Simulation summary

At the GGA-PBEsol level, Zn randomly substituted for Ru in RuAl (space group Pm-3m, no. 221) (2.8 defects per 100 lattice sites, i.e. 6% of the Ru sublattice) shows a shortest Zn–Zn distance of 3.20 Å, a minimum Zn–Ru nearest-neighbor distance of 2.75 Å, a minimum Zn–Al nearest-neighbor distance of 2.58 Å, a shortest Ru–Ru distance of 2.91 Å, a minimum Ru–Al nearest-neighbor distance of 2.48 Å and a shortest Al–Al distance of 2.77 Å.